DFT results

formula	space group	method	plasma frequency [eV]	rms Fermi velocity [×10⁵ m/s]	resistivity times mean free path [×10⁻¹⁶ Ω m²]	lowest plasma frequency [eV]	highest plasma frequency [eV]	resistivity times mean free path along best axis [×10⁻¹⁶ Ω m²]
AgPtSe4	No. 74	r²SCAN+rVV10	1.89	3.27	48.3	0.74	2.82	22.3
Sr3PtZn2	Pnma	DFT-r2SCAN	2.14	2.90	34.0	1.66	2.82	22.1
Sr2Pt7Ga12	No. 174	DFT-r2SCAN	3.70	5.70	21.7	2.28	5.53	10.3
La2SnBi6	No. 12	r²SCAN+rVV10	3.13	5.03	27.3	2.88	3.29	24.9
CrRh3Ga2	P-3m1	DFT-r2SCAN	1.87	1.73	27.5	1.61	2.29	19.5
YPdSi3	No. 107	DFT-r2SCAN	5.22	7.75	15.4	3.40	5.92	12.5
Cu3MnSe4	I-42m	DFT-r2SCAN	4.13	4.46	15.6	4.08	4.15	15.2
BaAg2GaAl	No. 44	DFT-r2SCAN	4.26	7.08	20.3	4.01	4.48	17.4